DFT results

We ran r2SCAN on rhombohedral perovskite mercury titanate(10-14) surface (R-3c, rhombohedral) and found that its surface energy γ is 0.8 J/m².
We ran r2SCAN on the (110) surface of Rb2LiLaH6 (Fm-3m) (remark: perhaps lowered by a distortion) and found that its surface energy γ is 0.2 J/m².
We ran PBEsol on PtInSi4P3(0 1 0) surface (P1, triclinic) and found that its surface energy γ is 0.9 J/m².
When the (331) surface of VMnCo2 (Fm-3m) is calculated with r2SCAN, the surface energy γ is 2.8 J/m².
We ran PBEsol on La4NiBi2(0 0 1) surface (I-42d, tetragonal) (no spin) (remark: perhaps lowered by a distortion) and found that its surface energy γ is 0.8 J/m².
When Mg3Ga2Te4O18(30-32) surface (P321, trigonal) is calculated with r2SCAN, the surface energy γ is 1.2 J/m².
We ran LDA on YThBeAl2Si3(01-13) surface (P3m1, trigonal) and found that its surface energy γ is 1.3 J/m².
When the (110) surface of ThGe (I41md) is calculated with r2SCAN (remark: perhaps lowered by a distortion), the surface energy γ is 1.0 J/m².